Calculated properties

HSE predicts that ordered Ca$_3$Sn$_{0.5}$Si$_{0.5}$O (#123) has an E$_{onset}$ (α = 10 μm⁻¹) of 0.665 eV, a R(589 nm) of 33.05 %, a n(589 nm) of 2.958, an absorption index k at 589 nm of 1.417, a n(193 nm) of 1.142 and an absorption index k at 193 nm of 1.505.